First-principles data

| crystal | space group | method | surface formation energy [J m⁻²] |
|---|---|---|---|
| Br3Rh(001) surface | C2/m | r2SCAN+rVV10 | 0.1 |